Calculated properties

Co5Ir (Cmmm); r2SCAN; occupation n_3d per Co atom: 7.7; barycentre of the filled part of the Co 3d band referenced to the Fermi energy: -2.96 eV; occupation n_5d per Ir atom: 8.1; barycentre of the filled part of the Ir 5d band referenced to the Fermi energy: -3.56 eV
monoclinic NaAg₂TcCl₈ (P2/m); r2SCAN+rVV10; occupation n_4d per Ag atom: 9.7; barycentre of the filled part of the Ag 4d band referenced to the Fermi energy: -2.78 eV; occupation n_4d per Tc atom: 5.1; barycentre of the filled part of the Tc 4d band referenced to the Fermi energy: -3.58 eV; occupation n_3p per Cl atom: 5.4; barycentre of the filled part of the Cl 3p band referenced to the Fermi energy: -2.94 eV